DFT results

Task: estimate the DFT (LDA) result for KCuMnCl6 (P312).
Answer: theoretical band gap 0.0 eV